| crystal | space group | theory | calculated direct gap Eg,dir [eV] |
|---|---|---|---|
| In7PAs6 | R3m | HSE03 | 0.329 |